We ran PET-OMat-S (machine-learned potential) on orthorhombic CeZr3O8 (Amm2) and found that its atomic volume is 12 Å³ per atom.
We ran LDA on a 2D slab of MgY2H8 (remark: without LO-TO splitting) and found that its highest-frequency Γ mode without LO–TO splitting is 1755 cm⁻¹.